First-principles data

With r2SCAN+rVV10, we obtain for the ligand transfer F* + SiCl3(CH3) → Cl* + SiFCl2(CH3), which hands Cl to a top Zr atom (originally bonded to 6 F) on ZrF4(-111) in the β phase (1.80 nm² supercell) a q_Bader(Zr, reacting atom) at the TS of 2.86 e, a q_Bader(F, reacting atom) at the TS of -0.80 e, a q_Bader(Si, reacting atom) at the TS of 2.99 e and a q_Bader(Cl, reacting atom) at the TS of -0.69 e.